Simulation summary

LiOsCl₆ [R3̄] by SevenNet-0 (machine-learned potential) -> volume 23.4 Å^3/atom